{"compound": "low-cristobalite SiO₂(101) (single-silanol coverage: 4.9 nm⁻²)", "system": "band of the Si-O stretch of OH bonded to Si (mixed with the motion of the slab's own bonds; one mode per cell) at the reacting site before the step O-HfCl3* + H2Se → O-HfCl2(SeH)* + HCl (earlier: HfCl4 binds at O-H and loses Cl as HCl), 1.6 nm² surface cell", "method": "HSE06-D3(BJ)", "remark": "such values missed their lab check in r2SCAN+rVV10", "band position (harmonic approximation) [1/cm]": 982}
{"compound": "amorphous In-Zn oxide (In:Zn = 1:5)", "system": "O atom (bonded to 1 In and 3 Zn; 2.81 Å from the defect) at interstitial H (charge -1; as H on metal; nearest metals Zn at 1.7 Å, Zn at 1.7 Å, Zn at 1.7 Å, Zn at 3.3 Å and Zn at 3.4 Å)", "method": "LAK on r2SCAN geometries", "remark": "such values missed their lab check; a learned potential made the glass; usually not the lowest form at this charge", "¹⁷O C_Q [MHz]": 2.00}